DFT results

At the MACE-MPA-0 (machine-learned potential) level, Ga₂AlAs₃ [Cmc2₁] (Cmc21 ordering, 33% unlike pairs) shows a Debye temperature ΘD from the average sound velocity of 309.9 K. According to DFT-PBEsol, MgV2S4 [Imm2] (at 4 GPa) has a Debye temperature ΘD from the average sound velocity of 433.2 K. At the PET-OMat-S (machine-learned potential) level, In₅NAs₃Sb [R3m] shows a Debye temperature ΘD from the average sound velocity of 203.5 K. According to hybrid DFT (HSE06), Zr₂NbCo₂ [Immm] has a Debye temperature ΘD from the average sound velocity of 316.2 K. At the DFT (r2SCAN) level, La₄SiGe₃ [Cm] shows a Debye temperature ΘD from the average sound velocity of 283.3 K. At the DFT-PBEsol level, MgZn4SSe4 [I-4m2] (on the lattice of CdZn4SSe4) shows a Debye temperature ΘD from the average sound velocity of 276.0 K. At the DFT (r2SCAN) level, Sc3Au2Al2Zn2 [Cm] shows a Debye temperature ΘD from the average sound velocity of 345.5 K. According to DFT-PBEsol, CrCoAl [I4mm] has a Debye temperature ΘD from the average sound velocity of 624.4 K. At the SOGGA level, Cs₄MgCdPb₂ [C2/m] shows a Debye temperature ΘD from the average sound velocity of 95.54 K. At the DFT-PBEsol level, Sc₄ZrFe₅ [P4/mmm] (at 6 gigapascals) shows a Debye temperature ΘD from the average sound velocity of 419.1 K. At the DFT (r2SCAN) level, CuInSiTe₄ [I4̄] shows a Debye temperature ΘD from the average sound velocity of 189.3 K. At the DFT-PBEsol level, ScAlO₃ (scandium aluminate) [P2₁/m] shows a Debye temperature ΘD from the average sound velocity of 677.9 K.